Computed values

We ran GGA-PBEsol on Mg2Cd2HgTe5 in Cm (+2% biaxial strain in the (001) plane) and found that its hole mass (harmonic mean over directions) is 0.218 m_e, its energy relative to the unstrained cell is 3.798 meV/atom and its mean in-plane stress, positive in tension is 0.917 GPa.
When Ba3O6Pb2Sr in P-3m1, trigonal is calculated with GGA-PBEsol, the hole mass (harmonic mean over directions) is 7.277 m_e.